Simulation summary

With DFT (r2SCAN), we obtain for an H atom (neighbours Ga at 1.55 Å (which has 3 O); nearest O at 2.67 and 2.73 Å) at an O vacancy holding two H (charge 0; as two H on metals; the missing O was bonded to 1 Ga and 3 Zn; nearest metals Zn at 2.0 Å, Zn at 2.1 Å, Ga at 2.6 Å, Zn at 2.8 Å and Zn at 3.3 Å) in amorphous In-Ga-Zn oxide (In:Ga:Zn = 1:3:6) (remark: such values missed their lab check, which had only other elements; a learned potential made the glass) a ²H NMR quadrupolar coupling parameter C_Q of 0.075 MHz and an asymmetry parameter η of the electric field gradient tensor of 0.02.
Calculations on an H atom (neighbours In at 1.82 Å (which has 4 O), In at 2.10 Å (5 O); nearest O at 2.67 and 2.69 Å) at an O vacancy holding two H (charge 0; as two H on metals; the missing O was bonded to 3 In and 1 Zn; nearest metals In at 2.1 Å, In at 2.1 Å, In at 2.1 Å, In at 3.3 Å and In at 3.8 Å) in amorphous InGaZnO_x (In/Ga/Zn molar ratio 4/1/1) with LAK on r2SCAN geometries (remark: such values missed their lab check, which had only other elements; a learned potential made the glass; includes a lasting rearrangement of the glass) yield a ²H NMR quadrupolar coupling parameter C_Q of 0.041 MHz and an asymmetry parameter η of the electric field gradient tensor of 0.60.
With LAK on r2SCAN geometries, we obtain for an H atom (neighbours Ga at 1.63 Å (which has 3 O), Zn at 1.79 Å (4 O); nearest O at 2.59 and 2.59 Å) at an O vacancy holding one H (charge +1; as H on metal; the missing O was bonded to 1 Ga and 2 Zn; nearest metals Ga at 1.7 Å, Zn at 1.8 Å, Zn at 2.4 Å, Zn at 3.3 Å and Zn at 3.4 Å) in amorphous InGaZnO4 of low density (5.53 g/cm³) (remark: such values missed their lab check, which had only other elements; a learned potential made the glass) a ²H NMR quadrupolar coupling parameter C_Q of 0.081 MHz and an asymmetry parameter η of the electric field gradient tensor of 0.14.
Calculations on an H atom (neighbours In at 1.77 Å (which has 4 O), In at 2.05 Å (5 O); nearest O at 2.62 and 2.76 Å) at interstitial H (charge -1; as H on metal; nearest metals In at 1.8 Å, In at 2.0 Å, Ga at 3.3 Å, Ga at 3.4 Å and Ga at 3.5 Å) in amorphous In-Ga oxide (In:Ga = 3:1) with HSE06 on r2SCAN geometries (remark: such values missed their lab check, which had only other elements; a learned potential made the glass; usually not the lowest form at this charge; includes a lasting rearrangement of the glass) yield a ²H NMR quadrupolar coupling parameter C_Q of 0.056 MHz and an asymmetry parameter η of the electric field gradient tensor of 0.45.
With DFT (r2SCAN), we obtain for an H atom (neighbours In at 1.87 Å (which has 5 O), In at 1.91 Å (5 O); nearest O at 2.65 and 2.77 Å) at interstitial H (charge -1; as H on metal; nearest metals In at 1.9 Å, In at 1.9 Å, Zn at 3.5 Å, Zn at 3.5 Å and In at 3.6 Å) in amorphous InGaZnO_x (In/Ga/Zn molar ratio 4/2/3) (remark: such values missed their lab check, which had only other elements; a learned potential made the glass; usually not the lowest form at this charge; includes a lasting rearrangement of the glass) a ²H NMR quadrupolar coupling parameter C_Q of 0.068 MHz and an asymmetry parameter η of the electric field gradient tensor of 0.12.
Calculations on an H atom (neighbours In at 1.92 Å (which has 5 O), In at 2.01 Å (5 O); nearest O at 2.63 and 2.76 Å) at an O vacancy holding two H (charge +2; as one H on metal and a hydroxyl; the missing O was bonded to 2 In and 2 Zn; nearest metals In at 2.2 Å, In at 2.6 Å, Zn at 2.7 Å, Zn at 3.0 Å and In at 3.8 Å) in amorphous InGaZnO_x (In/Ga/Zn molar ratio 2/1/2) with DFT (r2SCAN) (remark: such values missed their lab check, which had only other elements; a learned potential made the glass; the structure isn't a minimum in HSE06; the sign means little, as η is near 1) yield a ²H NMR quadrupolar coupling parameter C_Q of 0.029 MHz and an asymmetry parameter η of the electric field gradient tensor of 0.99.
With HSE06 on r2SCAN geometries, we obtain for an H atom (neighbours Zn at 1.66 Å (which has 3 O), Zn at 1.83 Å (4 O); nearest O at 2.42 and 2.60 Å) at interstitial H (charge -1; as H on metal; nearest metals Zn at 1.7 Å, Zn at 1.8 Å, Ga at 2.2 Å, Zn at 2.9 Å and Zn at 3.1 Å) in amorphous InGaZnO_x (In/Ga/Zn molar ratio 1/1/2) (remark: such values missed their lab check, which had only other elements; a learned potential made the glass; usually not the lowest form at this charge; includes a lasting rearrangement of the glass) a ²H NMR quadrupolar coupling parameter C_Q of 0.033 MHz and an asymmetry parameter η of the electric field gradient tensor of 0.81.
Calculations on an H atom (neighbours In at 1.84 Å (which has 4 O), In at 1.89 Å (5 O); nearest O at 2.56 and 2.75 Å) at an O vacancy holding one H (charge -1; as H on metal; the missing O was bonded to 2 In, 1 Ga and 1 Zn; nearest metals In at 1.8 Å, In at 1.9 Å, In at 2.7 Å, In at 3.3 Å and Ga at 3.6 Å) in amorphous InGaZnO_x (In/Ga/Zn molar ratio 5/1/3) with DFT (r2SCAN) (remark: such values missed their lab check, which had only other elements; a learned potential made the glass; it may ionize in a larger cell; metals trap two of the electrons, and in HSE06 such forms are almost never as stable as charge +1) yield a ²H NMR quadrupolar coupling parameter C_Q of 0.077 MHz and an asymmetry parameter η of the electric field gradient tensor of 0.09.
With HSE06 on r2SCAN geometries, we obtain for an H atom (neighbours In at 1.83 Å (which has 4 O), In at 2.20 Å (5 O); nearest O at 2.83 and 2.92 Å) at an O vacancy holding one H (charge +1; as H on metal; the missing O was bonded to 3 In; nearest metals In at 2.1 Å, In at 2.3 Å, In at 3.1 Å, In at 3.7 Å and In at 3.9 Å) in amorphous In2O3 (remark: such values missed their lab check, which had only other elements; a learned potential made the glass; includes a lasting rearrangement of the glass) a ²H NMR quadrupolar coupling parameter C_Q of 0.041 MHz and an asymmetry parameter η of the electric field gradient tensor of 0.53.
With HSE06 on r2SCAN geometries, we obtain for an H atom (neighbours Ga at 1.58 Å (which has 3 O), In at 2.11 Å (3 O); nearest O at 2.58 and 2.68 Å) at an O vacancy holding one H (charge -1; as H on metal; the missing O was bonded to 2 In and 1 Ga; nearest metals Ga at 1.7 Å, In at 2.3 Å, In at 2.4 Å, Ga at 3.1 Å and In at 3.2 Å) in In-Ga-O in the amorphous phase (In:Ga at. ratio 1:1) (remark: such values missed their lab check, which had only other elements; a learned potential made the glass; metals trap two of the electrons, and in HSE06 such forms are almost never as stable as charge +1) a ²H NMR quadrupolar coupling parameter C_Q of 0.078 MHz and an asymmetry parameter η of the electric field gradient tensor of 0.16.
Calculations on an H atom (of a hydroxyl; nearest O at 0.978 and 2.03 Å; its O has Zn at 2.03 Å (which has 4 O), Ga at 2.08 Å (5 O), In at 2.51 Å (5 O)) at interstitial H (charge -1; as a hydroxyl; nearest metals Zn at 2.4 Å, Ga at 2.5 Å, Zn at 2.6 Å, In at 2.8 Å and In at 3.0 Å) in amorphous InGaZnO_x (In/Ga/Zn molar ratio 5/1/6) with DFT (r2SCAN) (remark: such values missed their lab check, which had only other elements; a learned potential made the glass; it may ionize in a larger cell; metals trap two of the electrons, and in HSE06 such forms are almost never as stable as charge +1) yield a ²H NMR quadrupolar coupling parameter C_Q of 0.259 MHz and an asymmetry parameter η of the electric field gradient tensor of 0.03.
With LAK on r2SCAN geometries, we obtain for an H atom (neighbours In at 1.79 Å (which has 5 O), Zn at 1.85 Å (4 O); nearest O at 2.42 and 2.48 Å) at interstitial H (charge -1; as H on metal; nearest metals In at 1.8 Å, Zn at 1.9 Å, Ga at 2.7 Å, In at 2.9 Å and In at 3.3 Å) in amorphous InGaZnO_x (In/Ga/Zn molar ratio 3/1/1) (remark: such values missed their lab check, which had only other elements; a learned potential made the glass; usually not the lowest form at this charge) a ²H NMR quadrupolar coupling parameter C_Q of 0.044 MHz and an asymmetry parameter η of the electric field gradient tensor of 0.70.
Calculations on an H atom (of a hydroxyl; nearest O at 0.966 and 2.45 Å; its O has Zn at 2.07 Å (which has 4 O), In at 2.16 Å (5 O), In at 2.20 Å (6 O)) at interstitial H (charge +1; as a hydroxyl; nearest metals Zn at 2.5 Å, Zn at 2.6 Å, In at 2.6 Å, In at 2.6 Å and Zn at 2.8 Å) in In-Zn-O in the amorphous phase (In:Zn at. ratio 1:2) with LAK on r2SCAN geometries (remark: such values missed their lab check, which had only other elements; a learned potential made the glass) yield a ²H NMR quadrupolar coupling parameter C_Q of 0.302 MHz and an asymmetry parameter η of the electric field gradient tensor of 0.01.
With HSE06 on r2SCAN geometries, we obtain for an H atom (of a hydroxyl; nearest O at 0.980 and 2.03 Å; its O has Ga at 1.93 Å (which has 4 O), Zn at 2.05 Å (4 O), In at 2.24 Å (6 O)) at interstitial H (charge +1; as a hydroxyl; nearest metals Ga at 2.4 Å, Zn at 2.6 Å, In at 2.7 Å, Ga at 2.8 Å and In at 2.9 Å) in amorphous InGaZnO_x (In/Ga/Zn molar ratio 2/2/1) (remark: such values missed their lab check, which had only other elements; a learned potential made the glass) a ²H NMR quadrupolar coupling parameter C_Q of 0.252 MHz and an asymmetry parameter η of the electric field gradient tensor of 0.02.
Calculations on an H atom (neighbours Zn at 1.59 Å (which has 4 O); nearest O at 2.61 and 2.66 Å) at interstitial H (charge -1; as H on metal; nearest metals Zn at 1.6 Å, Ga at 2.6 Å, Zn at 2.6 Å, Zn at 3.0 Å and Ga at 3.1 Å) in Ga-Zn-O in the amorphous phase (Ga:Zn at. ratio 1:1) with DFT (r2SCAN) (remark: such values missed their lab check, which had only other elements; a learned potential made the glass; usually not the lowest form at this charge) yield a ²H NMR quadrupolar coupling parameter C_Q of 0.063 MHz and an asymmetry parameter η of the electric field gradient tensor of 0.04.
With LAK on r2SCAN geometries, we obtain for an H atom (neighbours In at 1.79 Å (which has 3 O), In at 2.06 Å (5 O); nearest O at 2.51 and 2.77 Å) at an O vacancy holding one H (charge +1; as H on metal; the missing O was bonded to 3 In; nearest metals In at 1.8 Å, In at 2.2 Å, In at 2.3 Å, In at 3.2 Å and In at 3.6 Å) in amorphous InGaZnO_x (In/Ga/Zn molar ratio 10/1/1) (remark: such values missed their lab check, which had only other elements; a learned potential made the glass) a ²H NMR quadrupolar coupling parameter C_Q of 0.066 MHz and an asymmetry parameter η of the electric field gradient tensor of 0.32.
With HSE06 on r2SCAN geometries, we obtain for an H atom (neighbours Ga at 1.59 Å (which has 3 O), In at 1.86 Å (5 O); nearest O at 2.64 and 2.64 Å) at an O vacancy holding one H (charge -1; as H on metal; the missing O was bonded to 2 In and 1 Ga; nearest metals Ga at 1.8 Å, In at 2.2 Å, In at 2.2 Å, Ga at 3.4 Å and In at 3.5 Å) in amorphous In-Ga-Zn oxide (In:Ga:Zn = 2:3:1) (remark: such values missed their lab check, which had only other elements; a learned potential made the glass; it may ionize in a larger cell; metals trap two of the electrons, and in HSE06 such forms are almost never as stable as charge +1; includes a lasting rearrangement of the glass) a ²H NMR quadrupolar coupling parameter C_Q of 0.112 MHz and an asymmetry parameter η of the electric field gradient tensor of 0.09.
Calculations on an H atom (neighbours In at 1.86 Å (which has 5 O), In at 1.99 Å (5 O); nearest O at 2.59 and 2.77 Å) at interstitial H (charge -1; as H on metal; nearest metals In at 1.9 Å, In at 2.0 Å, Zn at 2.8 Å, In at 2.9 Å and Ga at 3.2 Å) in amorphous InGaZnO_x (In/Ga/Zn molar ratio 1/4/1) with HSE06 on r2SCAN geometries (remark: such values missed their lab check, which had only other elements; a learned potential made the glass; usually not the lowest form at this charge) yield a ²H NMR quadrupolar coupling parameter C_Q of 0.049 MHz and an asymmetry parameter η of the electric field gradient tensor of 0.45.
With DFT (r2SCAN), we obtain for an H atom (of a hydroxyl; nearest O at 1.031 and 1.49 Å; its O has Zn at 1.96 Å (which has 4 O), Zn at 2.03 Å (5 O), Zn at 2.04 Å (4 O)) at interstitial H (charge -1; as a hydroxyl; nearest metals Zn at 2.5 Å, Zn at 2.6 Å, Zn at 2.7 Å, In at 2.8 Å and Zn at 3.0 Å) in In-Zn-O in the amorphous phase (In:Zn at. ratio 1:1) (remark: such values missed their lab check, which had only other elements; a learned potential made the glass; it may ionize in a larger cell; metals trap two of the electrons, and in HSE06 such forms are almost never as stable as charge +1; includes a lasting rearrangement of the glass) a ²H NMR quadrupolar coupling parameter C_Q of 0.132 MHz and an asymmetry parameter η of the electric field gradient tensor of 0.05.
With DFT (r2SCAN), we obtain for an H atom (neighbours Zn at 1.59 Å (which has 2 O), In at 2.33 Å (5 O); nearest O at 2.84 and 2.86 Å) at an O vacancy holding two H (charge +2; as one H on metal and a hydroxyl; the missing O was bonded to 1 In and 2 Zn; nearest metals Zn at 1.9 Å, In at 2.2 Å, Zn at 2.4 Å, In at 3.1 Å and Zn at 3.6 Å) in amorphous InGaZnO_x (In/Ga/Zn molar ratio 2/1/3) (remark: such values missed their lab check, which had only other elements; a learned potential made the glass) a ²H NMR quadrupolar coupling parameter C_Q of 0.063 MHz and an asymmetry parameter η of the electric field gradient tensor of 0.10.
With HSE06 on r2SCAN geometries, we obtain for an H atom (neighbours In at 1.88 Å (which has 4 O), In at 2.08 Å (5 O); nearest O at 2.77 and 2.81 Å) at an O vacancy holding one H (charge +1; as H on metal; the missing O was bonded to 2 In and 1 Ga; nearest metals In at 2.0 Å, In at 2.1 Å, Ga at 3.0 Å, In at 3.3 Å and Zn at 3.3 Å) in amorphous InGaZnO_x (In/Ga/Zn molar ratio 1/2/1) (remark: such values missed their lab check, which had only other elements; a learned potential made the glass) a ²H NMR quadrupolar coupling parameter C_Q of 0.061 MHz and an asymmetry parameter η of the electric field gradient tensor of 0.08.
With HSE06 on r2SCAN geometries, we obtain for an H atom (of a hydroxyl; nearest O at 0.984 and 1.76 Å; its O has In at 2.04 Å (which has 5 O), In at 2.16 Å (6 O)) at interstitial H (charge -1; as a hydroxyl; nearest metals In at 2.6 Å, In at 2.7 Å, In at 2.9 Å, In at 2.9 Å and Ga at 3.2 Å) in amorphous InGaZnO_x (In/Ga/Zn molar ratio 3/2/1) (remark: such values missed their lab check, which had only other elements; a learned potential made the glass; it may ionize in a larger cell; metals trap two of the electrons, and in HSE06 such forms are almost never as stable as charge +1) a ²H NMR quadrupolar coupling parameter C_Q of 0.232 MHz and an asymmetry parameter η of the electric field gradient tensor of 0.09.
Calculations on an H atom (of a hydroxyl; nearest O at 0.997 and 1.73 Å; its O has Zn at 2.06 Å (which has 5 O), Ga at 2.08 Å (5 O), In at 2.12 Å (6 O)) at interstitial H (charge +1; as a hydroxyl; nearest metals Zn at 2.5 Å, Ga at 2.5 Å, In at 2.6 Å, Ga at 2.7 Å and In at 2.8 Å) in amorphous InGaZnO_x (In/Ga/Zn molar ratio 2/1/1) with LAK on r2SCAN geometries (remark: such values missed their lab check, which had only other elements; a learned potential made the glass) yield a ²H NMR quadrupolar coupling parameter C_Q of 0.198 MHz and an asymmetry parameter η of the electric field gradient tensor of 0.02.
Calculations on an H atom (of a hydroxyl; nearest O at 1.017 and 1.61 Å; its O has Ga at 1.96 Å (which has 4 O), Zn at 1.99 Å (4 O), Zn at 2.14 Å (4 O)) at interstitial H (charge -1; as a hydroxyl; nearest metals Ga at 2.4 Å, Zn at 2.5 Å, Zn at 2.5 Å, Zn at 2.7 Å and Ga at 2.7 Å) in amorphous In-Ga-Zn oxide (In:Ga:Zn = 1:3:2) with HSE06 on r2SCAN geometries (remark: such values missed their lab check, which had only other elements; a learned potential made the glass; metals trap two of the electrons, and in HSE06 such forms are almost never as stable as charge +1; includes a lasting rearrangement of the glass) yield a ²H NMR quadrupolar coupling parameter C_Q of 0.155 MHz and an asymmetry parameter η of the electric field gradient tensor of 0.04.
Calculations on an H atom (of a hydroxyl; nearest O at 0.978 and 1.67 Å; its O has Ga at 1.78 Å (which has 4 O)) at interstitial H (charge -1; as a hydroxyl; nearest metals Ga at 2.4 Å, Ga at 2.7 Å, Ga at 2.8 Å, Ga at 2.9 Å and Ga at 3.1 Å) in amorphous Ga₂O₃ with DFT (r2SCAN) (remark: such values missed their lab check, which had only other elements; a learned potential made the glass; metals trap two of the electrons, and in HSE06 such forms are almost never as stable as charge +1) yield a ²H NMR quadrupolar coupling parameter C_Q of 0.243 MHz and an asymmetry parameter η of the electric field gradient tensor of 0.06.
With LAK on r2SCAN geometries, we obtain for an H atom (of a hydroxyl; nearest O at 0.982 and 1.95 Å; its O has Zn at 2.02 Å (which has 4 O), Zn at 2.09 Å (4 O), In at 2.27 Å (5 O)) at an O vacancy holding two H (charge +2; as one H on metal and a hydroxyl; the missing O was bonded to 1 In and 3 Zn; nearest metals Zn at 1.9 Å, Zn at 2.0 Å, Zn at 2.4 Å, In at 2.6 Å and Ga at 3.1 Å) in amorphous InGaZnO_x (In/Ga/Zn molar ratio 1/1/4) (remark: such values missed their lab check, which had only other elements; a learned potential made the glass) a ²H NMR quadrupolar coupling parameter C_Q of 0.245 MHz and an asymmetry parameter η of the electric field gradient tensor of 0.03.
Calculations on an H atom (of a hydroxyl; nearest O at 0.989 and 1.77 Å; its O has Zn at 2.01 Å (which has 4 O), Zn at 2.23 Å (4 O), Zn at 2.32 Å (4 O), In at 2.47 Å (6 O)) at an O vacancy holding two H (charge +2; as one H on metal and a hydroxyl; the missing O was bonded to 2 In and 2 Zn; nearest metals Zn at 1.8 Å, Zn at 2.3 Å, In at 2.5 Å, In at 2.6 Å and Zn at 2.8 Å) in In-Zn-O in the amorphous phase (In:Zn at. ratio 1:3) with HSE06 on r2SCAN geometries (remark: such values missed their lab check, which had only other elements; a learned potential made the glass) yield a ²H NMR quadrupolar coupling parameter C_Q of 0.219 MHz and an asymmetry parameter η of the electric field gradient tensor of 0.10.